Simulation summary

[r2SCAN+rVV10] bare wurtzite ZnO(10-10) surface, F atom (in C5HF6O2; bonded to C; one of 6 alike) of reacted hexafluoroacetylacetone (enol) (split into C5HF6O2 (on Zn) and H (on O)), surface concentration Γ = 0.75 nm⁻² (remark: other products may be lower): F-C bond distance = 1.35 Å, height relative to the topmost heavy atom of the surface before adsorption = 2.6 Å